Computed values

Compound & Space group & Theory & Remark & Highest magnetic moment on any atom [μ_B] & J_s [T] & Magnitude of the spin polarization at the Fermi level [%] & Ferromagnetic stabilization energy relative to the lowest competing magnetic order [meV per magnetic atom] \\
\hline
Lu7ThV8O24 & Pm & r2SCAN & the magnetic order is undecided & 1.62 & 0.02 & 17 & -5 \\